Calculated properties

[one-shot HSE06 on r2SCAN+rVV10 orbitals and geometries] substrate-free HfO2 film with a thickness of 5 cation layers, cut parallel to the (111) plane of the polar Pca21 crystal, polar axis: c, cell area: 45 Å², adsorbed H2O: 3 per face, H⁺ moved from positive to negative face: 1 (remark: not checked against measurements; sensitive to the arrangement of H): change in ionisation energy from the bare film (from the bulk band edge, mean of both faces) = -0.83 eV
[one-shot HSE06 on r2SCAN+rVV10 orbitals and geometries] a free-standing (112) film of 8 cation layers cut from tetragonal (P42/nmc) ZrO2, indexed on a 3.6 × 3.6 × 5.2 Å cell, with 3 HCl taken up on each face per 37 Å² cell (remark: not checked against measurements; it may have no barrier to the lower form; sensitive to the arrangement of H; only metastable): change in ionisation energy from the bare film (from the bulk band edge, mean of both faces) = 2.53 eV